First-principles data

compound	space group	system	theory	result
wurtzite GaSb	P6_3mc	[11-20] axis strained uniaxially by -1%	PW91	strain energy 0.674 meV atom⁻¹; uniaxial stress σ (positive in tension) -0.745 GPa
cubic TiSiO4	F-43m	(001) plane strained biaxially by +0.75%	LAK	mean atomic volume 20.7 Å^3/atom
tetragonal RbH8GaN4	P4/n	-	DFT-PBEsol	mean atomic volume 9.8 Å^3/atom
rhombohedral HfNb4C5	R-3m	-	MACE-MPA-0 (machine-learned potential)	elastic constant C44 208.9 GPa; ν (Hill average) 0.261; polycrystalline P-wave velocity 8.025 km/s; polycrystalline transverse sound velocity 4.564 km/s; θD from the mean sound velocity 667.2 K